First-principles data

Calculations on ordered PbTi0.5Zr0.5O3 (I4mm) with DFT-PBEsol yield a volume per atom of 13.3 Å³/atom.